We ran DFT-HSE06 on Ca2PtO4 in No. 65 (at 12 gigapascals) and found that its calculated minimum direct band gap is 3.480 eV.